* methylated amorphous SiO2 (a model of SiOCH), with 2.8 Si-CH3 and 1.4 OH per nm², inhibitor layer of trichloro(propyl)silane (bound by Si(nPr)Cl3 + H* → SiC3H7Cl2* + HCl), 1.45 nm² cell: rev-vdW-DF2//r²SCAN+rVV10 (remark: r2SCAN+rVV10 missed its lab check on layers' densities and losses; another form might fill its gaps; one patch of a glass that a learned potential made; the slab may have a lower form; this layer may not form) reaction energy per added molecule from 0 to 0.7 per nm² -0.62 eV, reaction energy per added molecule from 0.7 to 1.4 per nm² 0.67 eV